With r2SCAN, we obtain for TiRu₆P₄ (20-21) (P-6m2) a specific surface energy of 1.95 J/m^2.
With r2SCAN, we obtain for CsLa₂Ti₂NbO₁₀ (110) (P4mm) a specific surface energy of 1.13 J/m^2.